Simulation summary

Crystal  Case  Method  Remark  Result
unimolecular decomposition of TaHCl3(g) to TaCl3(g) and H(g)  -  B2GP-PLYP-D3(BJ)//ωB97X-D3(BJ)  not checked against measurements; a ground state's spin is unsure  bond cleavage energy at 0 K 2.78 eV
hydrogen-covered Si(001)-(2×1) surface, apart from the reaction site, with one arsenic atom in the nearest equivalent top-layer site that has no bond to the reaction site  reaction Cl* + H* → HCl(g) (recombinative desorption) at neighbouring atoms of two dimers in one row (Si-Cl and Si-H), As site unoccupied by H, 2.36 nm² periodic cell  RPBE//r²SCAN+rVV10  not checked against measurements  reaction energy with products at infinite separation 2.74 eV; reaction energy with products still adsorbed 2.71 eV; E_des of the gaseous product 0.03 eV
the gas-phase protolysis MoO2Br2 + N2H4 → MoO2(NH2NH)Br + HBr  -  PW6B95-D3(BJ)//ωB97X-D3(BJ)  the same calculation in ωB97M-V missed its lab check on activation energies  298 K enthalpy of the transition structure for elementary step 2 of 2 on the singlet PES relative to infinitely separated reactants 5.0 kJ mol⁻¹
reactant complex of the gas-phase reaction Ru(dmbd)(CO)2 + Si(OH)(NH2)3 → RuH(OSi(NH2)3)(dmbd)(CO)2  singlet; second reactant: a molecular model of a silanol on nitride; surface modeled: silicon nitride; dmbd: 2,3-dimethylbutadiene  r²SCAN-D4//ωB97X-D3(BJ)  not checked against measurements  enthalpy relative to the separated reactants at 298 K -114.1 kJ mol⁻¹